[RPBE//rev-vdW-DF2] Al/Ir-terminated IrAl(110): Al(Me-amd)Cl2* -> AlCl2* + Me-amd*, Me-amd: N,N'-dimethylacetamidinate: energy barrier for the surface reaction from the adsorbed initial state = 0.03 eV, transition-state energy relative to the gas-phase reactant = -0.18 eV
[r2SCAN+rVV10//rev-vdW-DF2] Al(N(CH3)2)3* → Al(N(CH3)2)2* + N(CH3)2* on the Al/Ni-terminated NiAl(110) surface (remark: the same calculation in rev-vdW-DF2 missed its lab check): energy barrier for the surface reaction from the adsorbed initial state = 0.75 eV, transition-state energy relative to the gas-phase reactant = -2.01 eV
[r2SCAN+rVV10//rev-vdW-DF2] the reaction SiBrI* → SiBr* + I* on Si-terminated tetragonal WSi2(112) (remark: the same calculation in rev-vdW-DF2 missed its lab check; the saddle is mainly another motion than the bond's breaking): energy barrier for the surface reaction from the adsorbed initial state = 0.09 eV
[r2SCAN+rVV10//rev-vdW-DF2] reaction cyclo[C(CH2CH3)(SiCl)CHCHCHCH]* → cyclo[C(CH2CH3)(Si)CHCHCHCH]* + Cl* on Ni/Si-terminated NiSi(010) (axes b < a < c) (remark: the same calculation in rev-vdW-DF2 missed its lab check): energy barrier for the surface reaction from the adsorbed initial state = 0.32 eV
[optB88-vdW//rev-vdW-DF2] CCHCHCHCO(a) → CCHCHCHC(a) + O(a) on the Rh(111) surface with a preadsorbed oxygen density of 7.9 atoms/nm², simulation cell of 1.01 nm² in the surface plane (remark: the same calculation in rev-vdW-DF2 missed its lab check on clean surfaces' barriers; the layer rearranges into a higher form than its reference, and a lower one may exist; the barrier may be too high, as the path starts above the reactants' lowest state; the search may have missed a lower arrangement of the layer): energy barrier for the surface reaction from the adsorbed initial state = 1.98 eV, reverse barrier height, Eb,rev, from products at infinite separation on the surface = 1.30 eV
[rev-vdW-DF2] the reaction COOH* → CO* + OH* on N-terminated ε-TaN(10-11) (remark: this method missed its lab check): energy barrier for the surface reaction from the adsorbed initial state = 0.63 eV
[RPBE//rev-vdW-DF2] the reaction Al(dmap)* → Al* + dmap* on Cu(111), dmap: 1-dimethylamino-2-propoxide (remark: the saddle has no imaginary mode on a rigid slab; DFT didn't follow the whole path): energy barrier for the surface reaction from the adsorbed initial state = 2.95 eV
[r2SCAN+rVV10//rev-vdW-DF2] surface step CH3C(CH2)C(CH2)CH2(ads) → CH2C(CH2)C(CH2)CH2(ads) + H(ads) on CsCl-structured RuSi(110) with mixed Ru/Si termination (remark: the same calculation in rev-vdW-DF2 missed its lab check): energy barrier for the surface reaction from the adsorbed initial state = 1.05 eV
[optB88-vdW//rev-vdW-DF2] Co–CH3NC(CH3)NCH2 bond cleavage in adsorbed Co(CH3NC(CH3)NCH2) on Co(0001), with both fragments staying adsorbed (remark: the same calculation in rev-vdW-DF2 missed its lab check): energy barrier for the surface reaction from the adsorbed initial state = 0.51 eV
[RPBE//rev-vdW-DF2] the reaction SiH2Cl2* → SiHCl2* + H* on Si-terminated CoSi2(111) precovered with 16.1 Si per nm², 1.12 nm² cell (remark: the reactant is unbound in this method, so this means little): energy barrier for the surface reaction from the adsorbed initial state = 0.75 eV
[rev-vdW-DF2] Ti(cyclo[CCHCHCHCH])* → Ti* + cyclo[CCHCHCHCH]* on Al-terminated Al3Ti(110) (remark: this method missed its lab check): energy barrier for the surface reaction from the adsorbed initial state = 2.01 eV
[RPBE//rev-vdW-DF2] loss of one F atom from adsorbed WOF2 to the W(110) surface, leaving WOF* and F*: energy barrier for the surface reaction from the adsorbed initial state = 0.10 eV, transition-state energy relative to the gas-phase reactant = -3.51 eV